[LAK on r2SCAN geometries] amorphous InGaZnO4, In atom (bonded to 6 O at 2.04 to 2.44 Å), defect-free, quenched sample 7 (remark: such values missed their lab check, which had only other elements; a learned potential made the glass): quadrupole coupling constant C_Q of ¹¹⁵In = 200 MHz